Simulation summary

Formula; Space group; Case; Functional; Remark; Formation energy [eV per atom]
Hf1 O8 Si2 Sn1; P-1, no. 2; -; RPBE; doubtful: it includes the strain energy of another functional's geometry; -2.21
Mo2 S3 Se3 W1; Cm, no. 8; two-dimensional (2D) nanosheet, 1L; MACE-MPA-0+D3(BJ) (machine-learned potential); -; -0.72
Hf3 N5 Zr2; Immm, no. 71; -; PET-OMAD-S (machine-learned potential); -; -1.96
Al1 Ga4 Sb5; R3m, no. 160; -; PBE+D3; doubtful: it includes the strain energy of another functional's geometry; -0.15